Simulation summary

crystal  case  theory  calculated minimum direct energy gap [eV]
GaSe  freestanding sheet, two layers, parallel, Se over Se  DFT-HSE06  2.715
SnS<sub>2</sub>  freestanding sheet, two layers, parallel, S over Sn  DFT-PBEsol  1.496
InGaSSe  freestanding sheet, two layers, parallel, Se over In  HSE06+D3(BJ)  2.168
InS  freestanding sheet, two layers, turned 180°, S over In  HSE06@PBE  2.158